First-principles data

| formula | space group | case | method | remark | CBM depth below vacuum [eV] |
|---|---|---|---|---|---|
| Al$_{6}$PAs$_{5}$ | C2, #5 | (100) face, 6.0-Å-thick slab | vdW-DF-cx | - | 4.98 |
| SnLa$_{2}$SrO$_{6}$ | P2$_{1}$/c, #14 | (001) face, 9.0-Å-thick slab | GGA-PBEsol | - | 3.14 |
| Ni$_{2}$Ge$_{3}$O$_{8}$ | C2/m, #12 | (100) face, 14.1-Å-thick slab | HSE | - | 2.45 |
| IrTiO$_{4}$ | I4$_{1}$md, #109 | (110) face, 9.3-Å-thick slab | HSE12s | doubtful: this k-mesh is coarse for a metal | 6.88 |